compound	system	theory	remark	shift of the average ΔBE (O 1s − Ga 2p) from its value in crystalline β-Ga$_2$O$_3$ [eV]	Δ(ΔBE) vs. crystalline ZnO (mean O 1s BE minus mean Zn 2p BE) [eV]
amorphous gallium-zinc oxide (5:1 Ga:Zn)	defect-free, quenched sample 4	HSE06 ΔSCF on r2SCAN geometries	such values missed their lab check; a learned potential made the glass	-0.11	-0.17